zinc-blende InP (space group F-43m), S on P's site next to a vacancy of P, charge +1, spin 1/2, about C1 symmetry, nucleus: P with 4 In at 2.54 to 2.56 Å, 2.56 Å from the atom with the most spin | r²SCAN on HSE06 geometries (remark: this charge is never the stable one; the isotropic part lacks core polarization) | ³¹P isotropic hyperfine interaction a_iso: 141 MHz | axial hyperfine parameter b of phosphorus-31 (with A∥ = a + 2b): 24.0 MHz
As2Se3 glass, reaction Se-Se + HCl → Se-Cl + H-Se of one molecule with one Se-Se bond, bond length 2.35 Å at one typical site, Se under attack bonded to 1 Se and 1 As, leaving Se to 1 Se and 1 As, inclined 103° to the bond | r²SCAN+rVV10 (remark: a learned potential made the glass; other bonds change too; rough, as the saddle's unstable mode wasn't resolved) | zero-point energy correction to the transition-state energy relative to the free gas and the empty glass: 0.03 eV
fluorine incorporated in place of oxygen in an amorphous Ga-Zn-O network (Ga-to-Zn ratio of 1 to 5), oxygen site, original nearest neighbors: Ga 1.87 Å, Zn 2.02 Å, Zn 2.03 Å, Zn 2.12 Å | r²SCAN (remark: a learned potential made the glass; not checked against measurements; one site in one model; one of its charges may have a lower form; the ion has left its site, so it's more like an interstitial near a neutral vacancy; includes a lasting rearrangement of the glass) | (+/-) thermodynamic transition level below the conduction band edge: -0.88 eV
cubic yttrium oxide, Co interstitial defect (Co_i) | r²SCAN | Q_Bader(Co), q = +4: 1.51 e | Q_Bader(Co), q = +3: 1.27 e | Q_Bader(Co), q = +2: 1.13 e | Q_Bader(Co), q = +1: 0.67 e | Q_Bader(Co), q = -1: -0.29 e | Q_Bader(Co), q = -2: -0.65 e
a-SiO2/a-InGaZnO4 stack, In atom (bonded to 5 O at 1.96 to 2.47 Å; 5.2 Å from the defect's centre; 0.3 Å into the amorphous SiO2 from the interface) at an O vacancy with added N (charge +5; 0.9 Å into the amorphous InGaZnO4 from the interface) in a stack | HSE06 ΔSCF (remark: atoms' shifts narrowly missed their lab check; one small model of the interface; includes a wider rearrangement of the stack; an unsure alignment; atoms move off their sites; includes this model's interface dipole) | In 3d CLS vs. mean BE inside defect-free a-InGaZnO4: 1.49 eV
bare (111)-oriented Cu, band of the C-H stretch of CH bonded to two C and Ru (5 modes per cell) at the reacting site after the step RuCp2 → Ru(C5H5)* + C5H5*, A_cell = 0.9 nm² | rev-vdW-DF2 (remark: such values missed their lab check in r2SCAN+rVV10; the product may have lower forms) | harmonic band position averaged over modes with intensities as weights: 3147 cm^-1
trigonal tellurium, Al interstitial defect (Al_i) | DD-RSH-CAM (remark: a lower state may be missing; a charge may not be stable; a further charge may be stable; this method missed its lab check) | lowest charge state that is stable: -1 e
baddeleyite (zirconia), substitutional As on the O site (AsO), O site surrounded by 3 Zr atoms averaging 2.09 Å away, m_tot(q = 0) = 1 μB, m_tot(q = -1) = 0 μB | HISS (remark: it has rearranged away from the named sites; one charge is never the lowest (negative U); the host also self-traps holes; such values missed their lab check) | vertical emission energy for radiative capture of a hole by the defect in charge state -1: 3.04 eV | vertical absorption energy for exciting a valence band electron to the defect at charge 0: 4.95 eV